DFT results

Crystal	Symmetry	Functional	Formation energy [eV/atom]	experiment
Hf2N2S	P63/mmc	r²SCAN	-2.00	-
Sr2Fe4GeP3	Amm2	r²SCAN	-0.63	-
NbMoIrPt	Pmmm	r²SCAN	-0.53	-
BaLaGe2	Cmcm	r²SCAN	-0.83	-
Pd14PtZn	Amm2	r²SCAN	-0.08	-
Rb2PdIBr3	Amm2	r2SCAN+rVV10	-1.27	-
Mg2Ir5AlSi2	P4/mbm	r²SCAN	-0.67	-
ZrNbNiSi2	C2/m	r²SCAN	-0.84	-
TiAlGe	P4/nmm	r²SCAN	-0.45	-
Nb5Ni4As4	I4/m	r²SCAN	-0.59	-
Fr2SeF6	P-3m1	r²SCAN	-2.37	-
MnFe3Pt12	P4/mmm	r²SCAN	-0.35	-
CoHF3	P21/c	r2SCAN+U+rVV10	-2.04	-
Na3Sc2USe6	C2/m	r²SCAN	-1.75	-
AgCuHgSnTe4	I-4	r2SCAN+rVV10	-0.15	-
Pd3AgGa2	P4/mmm	r²SCAN	-0.49	-
Ni5Al	C2/m	r²SCAN	-0.25	-
PbGe5Br12	C2/m	r2SCAN+rVV10	-0.62	-
Hf3RhIr2	P4/mmm	r²SCAN	-0.93	-
Sc5Hf2Zr5	P-1	r²SCAN	0.04	-
Sc6MgZn5	Immm	r²SCAN	-0.34	-
CsV2Cl6	C2/m	r2SCAN+U+rVV10	-1.73	-
YMnAl11	C2/m	r²SCAN	-0.18	-
CoIrPt	I4mm	r²SCAN	0.01	-
Ta2Cu3Ge	P63/mmc	r²SCAN	-0.11	-
K4TiS4	P42/nmc	r2SCAN+rVV10	-1.56	-
ScMg3	Pm-3m	r²SCAN	-0.03	-
molybdic anhydride (MoO3)	Pc	r2SCAN+rVV10	-2.01	MoO3 (orthorhombic, Pnma): formation enthalpy = -745 kJ/mol (298 K)
Rb3Sr2PaO6	C2/m	r²SCAN	-2.79	-
Mg3Ga2S6	R3	r²SCAN	-1.25	-
Li2IrO4	C2/m	r²SCAN	-1.36	-
La2Ru2Al3	C2/m	r²SCAN	-0.57	-